| compound | symmetry | functional | refractive index n (λ → ∞) | electronic part of the relative permittivity (εel) | index of refraction at 589 nm | long-wavelength Δn | birefringence at 589 nm | Vd |
|---|---|---|---|---|---|---|---|---|
| BiB2O4F | P3_2 | r2SCAN shifted to the HSE06 gap+SOC | 1.92 | 3.67 | 1.95 | 0.035 | 0.038 | 33 |
| C4H9NO3 | P2_12_12_1 | r2SCAN+rVV10 shifted to the HSE06 gap | 1.55 | 2.41 | 1.57 | 0.095 | 0.101 | 69 |